Calculated properties

Formula	System	Method	Remark	Segregation energy from the film's middle (negative if favorable) [eV per In]
freestanding (0001)-oriented α-Al₂O₃ (corundum structure, R3̄c) film 7 cation layers thick	Miller-indexed on a 4.8 × 4.8 × 13.0 Å cell, 2×2 surface supercell, no adsorbates, 1 In replacing Al per 78 Å² cell in the outermost cation layer	r2SCAN+rVV10	this method missed its lab check	-0.668